First-principles data

Task: estimate the r²SCAN molecular dynamics result for one impact of a neutral 25 eV Ne atom on (2×1)-reconstructed silicon (100) surface with one bromine atom bonded to each dimer atom (normal incidence at 0 K, aimed 0.1 Å off the highest Si, the path missing an Br 2.1 Å above the top by 0.77 Å and a top-level Si by 0.10 Å, z measured downward from the host's highest atom, negative above it) (remark: one trajectory, not a mean).
Answer: gain in potential energy (at 0.8 fs) 0.01 eV, gain in potential energy (at 5 fs) 0.11 eV, gain in potential energy (at 9.3 fs) 1.26 eV, gain in potential energy (at 13.8 fs) 8.47 eV, gain in potential energy (at 17.3 fs) 14.86 eV and gain in potential energy (at 21.1 fs) 8.76 eV

Task: estimate the r²SCAN molecular dynamics result for the recoil ejection of O from the surface of pristine rutile SnO2(110) (O recoil of 7.515 eV, one trajectory, polar 50° from the outward normal, azimuth random among open directions, O outermost with 2 bonds to surface Sn atoms, 1.29 nm² cell, 0 K).
Answer: gain in potential energy (at 9.06 fs) 2.33 eV, gain in potential energy (at 20.76 fs) 4.26 eV, gain in potential energy (at 39.56 fs) 5.35 eV, gain in potential energy (at 63.69 fs) 5.41 eV and gain in potential energy (at 93.25 fs) 5.47 eV

Q: What does r²SCAN molecular dynamics give for the recoil ejection of MgF3 from the surface of fluorinated MgO(111), with 13.1 bridging F per nm² (outward-normal kick to the whole MgF3 group incl. shared ligands, 3 Mg-O and 6 F-Mg bonds to the surface, Mg 0.96 Å below the highest atom, 0.91 nm² cell, 0 K, one trajectory, 19.11 eV recoil)?
A: The gain in potential energy (at 8.02 fs) is 2.36 eV, the gain in potential energy (at 16.02 fs) is 5.38 eV, the gain in potential energy (at 25.92 fs) is 7.11 eV, the gain in potential energy (at 36.05 fs) is 7.45 eV, the gain in potential energy (at 47.77 fs) is 8.22 eV and the gain in potential energy (at 61.13 fs) is 11.82 eV.

Q: What does r²SCAN molecular dynamics give for one impact of a neutral 50 eV Ar atom on bare Ru(0001) slab (incidence: normal, impact parameters: 0.77 Å (first-layer Ru) and 1.30 Å (Ru, 2.0 Å deep), slab temperature: 0 K, depth origin: topmost host atom, positive downward) (remark: one trajectory, not a mean)?
A: The gain in potential energy (at 0.8 fs) is -0.03 eV, the gain in potential energy (at 5 fs) is -0.02 eV, the gain in potential energy (at 9.2 fs) is 0.16 eV, the gain in potential energy (at 13.4 fs) is 1.34 eV, the gain in potential energy (at 17.8 fs) is 10.84 eV and the gain in potential energy (at 22 fs) is 27.86 eV.

Q: What does r²SCAN molecular dynamics give for one impact of a neutral 5 eV Cl atom on WS2 monolayer (0° incidence (along the surface normal), flight line 0.49 Å from S at the top and 1.42 Å from W 1.6 Å beneath the top, slab temperature 0 K, depth = distance below the highest host atom, negative if above) (remark: one trajectory, not a mean)?
A: The gain in potential energy (at 1.3 fs) is -0.30 eV, the gain in potential energy (at 13 fs) is -0.47 eV, the gain in potential energy (at 24.4 fs) is -0.66 eV, the gain in potential energy (at 36.1 fs) is 0.51 eV, the gain in potential energy (at 44.6 fs) is 2.41 eV and the gain in potential energy (at 70.2 fs) is 2.82 eV.

Q: What does r²SCAN molecular dynamics give for one impact of a neutral 25 eV H atom on rearranged configuration of F- and NH-bearing amorphous Si3N4 (0° incidence (along the normal), aimed 0.1 Å from the top Si atom, passing an F 0.6 Å above the top at 0.69 Å and an Si 0.8 Å below the top at 0.10 Å, slab temperature 0 K, depths from the uppermost host atom, positive into the slab) (remark: one trajectory, not a mean; a learned potential made the glass)?
A: The gain in potential energy (at 0.1 fs) is -0.01 eV, the gain in potential energy (at 1 fs) is 0.03 eV, the gain in potential energy (at 2 fs) is 0.35 eV, the gain in potential energy (at 2.9 fs) is 1.81 eV, the gain in potential energy (at 3.9 fs) is 5.41 eV and the gain in potential energy (at 4.9 fs) is 6.60 eV.

Task: estimate the r²SCAN molecular dynamics result for the recoil ejection of H from the surface of initially bare Ge(100), with buckled dimers (p(2×2)), then modified (added HF: 4.7 per nm²) (kick along the outward normal to the H atom, which has 1 H-Ge bond to the surface and lies 0.16 Å below the highest atom, 1.28 nm² cell at 0 K, one trajectory after a recoil of 3.387 eV).
Answer: gain in potential energy (at 2.25 fs) 1.15 eV, gain in potential energy (at 5.37 fs) 2.47 eV, gain in potential energy (at 10.31 fs) 2.99 eV and gain in potential energy (at 16.32 fs) 3.16 eV

Q: What does r²SCAN molecular dynamics give for the recoil ejection of IrO from the surface of Ir(111), with a quarter layer of O in fcc hollows (2×2) (kick along the outward normal to the group IrO as a whole with ligands that it shared with its neighbours, which has 9 Ir-Ir and 2 O-Ir bonds to the surface and whose Ir lies 1.22 Å below the highest atom, 1.02 nm² cell at 0 K, one trajectory after a recoil of 9.908 eV)?
A: The gain in potential energy (at 202.57 fs) is 8.25 eV and the gain in potential energy (at 258.25 fs) is 8.42 eV.

Q: What does r²SCAN molecular dynamics give for one impact of a neutral 25 eV H atom on freestanding monolayer h-BN (at normal incidence onto a 0 K slab, trajectory passing 0.71 Å from B and 0.73 Å from N, both at the top, depths measured from the host's highest atom, positive downward, negative above) (remark: one trajectory, not a mean)?
A: The gain in potential energy (at 5.3 fs) is 8.20 eV, the gain in potential energy (at 6.4 fs) is 1.79 eV, the gain in potential energy (at 7.4 fs) is 1.37 eV, the gain in potential energy (at 8.4 fs) is 1.80 eV, the gain in potential energy (at 9.4 fs) is 2.36 eV and the gain in potential energy (at 49.6 fs) is 1.99 eV.

Q: What does r²SCAN molecular dynamics give for one impact of a neutral 25 eV Ar atom on α-quartz SiO2(0001) with 9.7 geminal silanols per nm² after 6.3 OH per nm² were exchanged for Cl (normal incidence, aimed 0.1 Å from the highest Si atom, on a line passing 1.97 Å from Cl 2.7 Å above the top and 1.32 Å from H 1.7 Å above the top, slab at 0 K, depth measured below the host's highest atom, negative above it) (remark: the total energy wasn't well conserved; one trajectory, not a mean)?
A: The gain in potential energy (at 1.2 fs) is -0.01 eV, the gain in potential energy (at 7.1 fs) is 0.08 eV, the gain in potential energy (at 13 fs) is 0.51 eV, the gain in potential energy (at 19 fs) is 1.71 eV, the gain in potential energy (at 25.1 fs) is 2.62 eV and the gain in potential energy (at 31.4 fs) is 1.61 eV.

Task: estimate the r²SCAN molecular dynamics result for one impact of a neutral 25 eV Xe atom on bare W(110) slab (incident perpendicular to a 0 K slab, targeted 0.1 Å from the uppermost W atom, undeflected path passing 0.10 Å from a top W atom and 1.48 Å from one 2.1 Å below the top, depths positive below and negative above the uppermost host atom) (remark: one trajectory, not a mean).
Answer: gain in potential energy (at 76.6 fs) 9.87 eV, gain in potential energy (at 111.5 fs) 13.01 eV, gain in potential energy (at 147.4 fs) 15.52 eV, gain in potential energy (at 183.4 fs) 16.79 eV, gain in potential energy (at 225.4 fs) 11.60 eV and gain in potential energy (at 393.4 fs) 9.62 eV

Task: estimate the r²SCAN molecular dynamics result for one impact of a neutral 75 eV Ar atom on bare Cu(111) (incident along the normal, aimed at a point 0.1 Å from the highest Cu atom, on a line that passes 0.10 Å from Cu at the top and 1.36 Å from Cu 2.1 Å below the top, slab at 0 K, depths below the host's highest atom, negative above it) (remark: the pseudopotentials make the closest collision's repulsion too high; one trajectory, not a mean).
Answer: gain in potential energy (at 500.9 fs) 12.54 eV

Q: What does r²SCAN molecular dynamics give for the recoil ejection of AlCl2 from the surface of reconstructed OH-terminated amorphous Al2O3 surface after OH-to-Cl exchange at 5.4 nm⁻² (23.68 eV of recoil energy imparted along the outward normal to the entire AlCl2 moiety, attached via 2 Al–O bonds with its Al lying 1.77 Å beneath the topmost atom, 1.11 nm² simulation cell, 0 K, single run) (remark: a learned potential made the glass)?
A: The gain in potential energy (at 7.9 fs) is 1.25 eV, the gain in potential energy (at 15.9 fs) is 3.06 eV, the gain in potential energy (at 24.04 fs) is 4.56 eV, the gain in potential energy (at 32.35 fs) is 5.80 eV, the gain in potential energy (at 40.85 fs) is 7.00 eV and the gain in potential energy (at 51.08 fs) is 8.27 eV.

Task: estimate the r²SCAN molecular dynamics result for one impact of a neutral 50 eV Ar atom on bare TiN(100) slab (incident at 75° from the normal, on a line that passes 1.63 Å from N at the top and 1.45 Å from Ti 0.2 Å below the top, slab at 0 K, depths below the host's highest atom, negative above it) (remark: one trajectory, not a mean).
Answer: gain in potential energy (at 0.8 fs) -0.02 eV, gain in potential energy (at 5 fs) -0.03 eV, gain in potential energy (at 9.2 fs) -0.04 eV, gain in potential energy (at 13.4 fs) -0.04 eV, gain in potential energy (at 17.6 fs) -0.03 eV and gain in potential energy (at 21.8 fs) -0.03 eV

Task: estimate the r²SCAN molecular dynamics result for the recoil ejection of Mo from the surface of H-modified Mo(110) (14.3 H nm⁻² added to the bare surface) (0 K, 0.84 nm² cell, one trajectory: Mo kicked outward along the normal with 8.582 eV, 10 Mo-Mo and 3 Mo-H bonds to the surface, 1.08 Å below the topmost atom).
Answer: gain in potential energy (at 13.97 fs) 1.09 eV, gain in potential energy (at 27.17 fs) 2.33 eV, gain in potential energy (at 42.57 fs) 3.48 eV, gain in potential energy (at 57.97 fs) 4.52 eV, gain in potential energy (at 77.77 fs) 5.71 eV and gain in potential energy (at 104.17 fs) 6.82 eV

Task: estimate the r²SCAN molecular dynamics result for the recoil ejection of P from the surface of bare GaP(110) slab (individual trajectory of phosphorus recoiling perpendicularly outward from 2.13 Å below the slab's highest atom, initial kinetic energy 11.29 eV, 4 P–Ga bonds to the surface, 0 K, 1.25 nm² cell).
Answer: gain in potential energy (at 65.72 fs) 7.20 eV, gain in potential energy (at 77.92 fs) 7.63 eV, gain in potential energy (at 96.17 fs) 8.46 eV, gain in potential energy (at 115.81 fs) 8.45 eV and gain in potential energy (at 135.89 fs) 7.91 eV

Task: estimate the r²SCAN molecular dynamics result for the recoil ejection of HfCl from the surface of aminated monoclinic HfO2(001), with 3.8 bridging NH2 and 3.8 bridging OH per nm², then modified (NH2 replaced by Cl: 0.9 per nm²) (17.14 eV of recoil energy imparted along the outward normal to the entire HfCl moiety, attached via 5 Hf–O bonds with its Hf lying 2.54 Å beneath the topmost atom, 1.06 nm² simulation cell, 0 K, single run) (remark: may be off, as the trajectory didn't conserve energy well).
Answer: gain in potential energy (at 119.8 fs) 9.92 eV, gain in potential energy (at 142.3 fs) 10.50 eV, gain in potential energy (at 167.8 fs) 10.90 eV, gain in potential energy (at 194.8 fs) 11.11 eV, gain in potential energy (at 221.8 fs) 11.62 eV and gain in potential energy (at 251.8 fs) 11.92 eV

Q: What does r²SCAN molecular dynamics give for the recoil ejection of O from the surface of bare tetragonal SrTiO3(001), SrO-ended (kick along the outward normal to the O atom, which has 1 O-Ti and 4 O-Sr bonds to the surface and is outermost, 1.21 nm² cell at 0 K, one trajectory after a recoil of 10.05 eV) (remark: the fragment may still share charge with the slab where its flight was stopped)?
A: The gain in potential energy (at 4.98 fs) is 1.03 eV, the gain in potential energy (at 10.36 fs) is 2.55 eV, the gain in potential energy (at 15.29 fs) is 3.75 eV, the gain in potential energy (at 21.96 fs) is 4.96 eV, the gain in potential energy (at 29.52 fs) is 5.59 eV and the gain in potential energy (at 36.47 fs) is 5.80 eV.

Q: What does r²SCAN molecular dynamics give for one impact of a neutral 5 eV H atom on WSe2 monolayer (θ = 0°, impact point 0.1 Å from the topmost W, trajectory 1.84 Å and 1.87 Å from two uppermost Se atoms, T = 0 K, depth measured downward from the host's top atom, negative above it) (remark: one trajectory, not a mean)?
A: The gain in potential energy (at 12.1 fs) is 3.25 eV, the gain in potential energy (at 14.5 fs) is 0.58 eV, the gain in potential energy (at 16.7 fs) is 0.33 eV, the gain in potential energy (at 18.8 fs) is -0.01 eV, the gain in potential energy (at 20.9 fs) is -0.06 eV and the gain in potential energy (at 23 fs) is -0.03 eV.

Q: What does r²SCAN molecular dynamics give for the recoil ejection of MoF from the surface of monolayer of MoS2 with S replaced by F at 2.9 per nm² (outward-normal kick to the whole MoF group incl. shared ligands, 5 Mo-S and 1 F-Mo bonds to the surface, Mo 1.53 Å below the highest atom, 1.40 nm² cell, 0 K, one trajectory, 14.24 eV recoil)?
A: The gain in potential energy (at 10.66 fs) is 2.71 eV, the gain in potential energy (at 24.28 fs) is 5.22 eV, the gain in potential energy (at 40.89 fs) is 6.68 eV, the gain in potential energy (at 59.12 fs) is 8.19 eV, the gain in potential energy (at 78.47 fs) is 7.86 eV and the gain in potential energy (at 94.81 fs) is 7.70 eV.

Task: estimate the r²SCAN molecular dynamics result for the recoil ejection of SiH from the surface of slab of Si0.5Ge0.5(100)-(2×1) with one H at each end of every surface dimer (kick 50° from the outward normal at a random open azimuth to the group SiH as a whole, which has 3 Si-Ge bonds to the surface and whose Si lies 1.47 Å below the highest atom, 1.22 nm² cell at 0 K, one trajectory after a recoil of 8.626 eV).
Answer: gain in potential energy (at 10.83 fs) 1.85 eV, gain in potential energy (at 23.6 fs) 4.36 eV, gain in potential energy (at 40.92 fs) 4.79 eV, gain in potential energy (at 62.96 fs) 5.88 eV, gain in potential energy (at 86.08 fs) 5.88 eV and gain in potential energy (at 110.96 fs) 6.19 eV

Task: estimate the r²SCAN molecular dynamics result for the recoil ejection of ZnCl from the surface of bare wurtzite ZnO(10-10) after O → 2 Cl substitution at 4.5 nm⁻² (9.182 eV outward normal kick, whole ZnCl moiety with shared ligands, anchored by 1 Zn-O, 2 Zn-Cl and 1 Cl-Zn bonds, Zn 1.23 Å below the highest atom, 1.34 nm² cell, 0 K, 1 trajectory) (remark: may be off, as the trajectory didn't conserve energy well).
Answer: gain in potential energy (at 108.59 fs) 4.43 eV, gain in potential energy (at 135.1 fs) 4.17 eV, gain in potential energy (at 186.58 fs) 5.00 eV, gain in potential energy (at 240.42 fs) 5.25 eV and gain in potential energy (at 303.41 fs) 5.71 eV

Task: estimate the r²SCAN molecular dynamics result for one impact of a neutral 35 eV Ar atom on GaN(0001), with three Cl for every four top Ga atoms (incident along the normal, aimed at a point 0.1 Å from the middle of the widest gap between the top atoms, on a line that passes 0.89 Å from Ga 0.1 Å below the top and 0.96 Å from N 0.7 Å below the top, slab at 0 K, depths below the host's highest atom, negative above it) (remark: one trajectory, not a mean).
Answer: gain in potential energy (at 512.9 fs) 12.35 eV